First-principles data

C2Nb3 (C2/m, #12) by r2SCAN+rVV10 -> density 7.70 g/cm^3, formation energy ΔEcp relative to the most competing phases 23 meV/atom, cohesive energy 7.79 eV per atom, electronic DOS g(EF) 0.48 per eV per atom
Li4MgN6Si2Sr2 (C2/m, #12), temperature: 300, mass of: Li, mass: 1.0 by Boltzmann equation in r2SCAN, with Li's mass set to 1 -> r2SCAN Boltzmann-transport lattice thermal conductivity κ_lat at 300 K, averaged over x, y and z, with the mass of one element artificially changed 5.20 W/(m K), maximum directional κL at 300 K from the r2SCAN phonon Boltzmann transport equation with one element's mass modified 7.07 W/(m K), smallest principal component of the lattice thermal conductivity tensor at 300 K from the Boltzmann transport equation with r²SCAN and a modified mass for one element 4.27 W/(m K), r2SCAN-BTE phonon thermal conductivity anisotropy factor (highest/lowest direction) at 300 K after changing the atomic mass of one element 1.66, mean phonon thermal conductivity of the isotopically pure crystal at 300 K from the Boltzmann transport equation in r2SCAN, with the mass of one element altered 5.25 W/(m K), mean relative phonon linewidth at 300 K (BTE, r2SCAN, one element's mass changed) 3.20 %
Os4Sc11 (Fm-3m, #225), (111) face by DFT-r2SCAN -> surface energy σ 1.48 J/m^2
AuPt8 (P-3m1, #164) by r2SCAN+rVV10 -> density 21.14 g/cm^3, formation energy ΔEcp relative to the most competing phases 14 meV/atom, cohesive energy 5.85 eV per atom, electronic DOS g(EF) 1.48 per eV per atom
Ag2AuF (R3m, #160) by DFT-r2SCAN -> V/N 15.4 Å3/atom
InTe3Y (Cmc21, #36) by HSE06+D3 -> net spin moment 0.00 Bohr magnetons per atom
alpha-AgSbS2 (C2/c) by DFT-HSE06 -> valence band complexity factor Nv*K* from HSE06 3.1, mh* in the lightest direction (HSE06) 0.93 m_0, largest eigenvalue of the HSE06 hole effective mass tensor 1.83 m_0, min[E_VB1(k) − E_VB2(k)] for the top two valence bands near the VBM (HSE06) 0.13 eV, assured hole Fermi surface complexity factor (HSE06) 2.4, assured hole density-of-states effective mass (HSE06) 1.60 m_0
BaSb2Sn (I4/mcm, #140), (111) face by r2SCAN+rVV10 -> surface energy σ 0.61 J/m^2
Ga2Y2Zn15 (R-3m, #166) by DFT-r2SCAN -> formation energy -0.28 eV per atom
CaGd4O7 (C2/m) by DFT-r2SCAN -> density 7.23 g/cm^3, formation energy ΔEcp relative to the most competing phases 41 meV/atom, cohesive energy 6.77 eV per atom
O9P2Ti2 (C2/m, #12), temperature: 300, mass of: Ti, mass: 178.5 by Boltzmann equation in the hybrid HSE06, with Ti's mass set to 178.5 -> proportion of lattice thermal conductivity due to interband phonon tunnelling at 300 K (Boltzmann transport, HSE06, modified mass for one element) 8.38 %, four-phonon scattering fraction for heat-carrying phonons at 300 K (BTE, HSE06, one element's mass changed) 13.2 %, phonon mean free path at 50% cumulative lattice thermal conductivity at 300 K (BTE, HSE06, one element's mass changed) 29.1 nm, a-axis lattice thermal conductivity at 300 K (BTE, HSE06, atomic mass of one element modified) 3.32 W/(m K), κph,b (300 K, HSE06 BTE, modified mass for one atomic species) 7.62 W/(m K), c-axis κL at 300 K (HSE06, phonon BTE, one element's mass modified) 2.78 W/(m K)
CuKS4Y2 (Cmcm, #63) by DFT-r2SCAN -> calculated band gap Eg 1.19 eV